First-principles data

Sc4Hf3O12 [P-1] | r²SCAN | ΔEf: -3.81 eV/atom